DFT results

Compound; Case; Functional; Remark; Y 3d core-level shift with respect to Y_Al in the 0 charge state [eV]; Initial-state contribution to the Y 3d core-level shift relative to substitutional Y on the Al site in charge state 0 [eV]; Final-state contribution to the Y 3d core-level shift relative to Y on the Al site in charge state 0 [eV]
AlN; Be_Al–Y_Al, charge -1, atom: Y with 5 N at 2.13 to 2.75 Å, part of the defect; r2SCAN ΔSCF; such values missed their lab check, which had only other elements; -0.61; -0.61; 0.00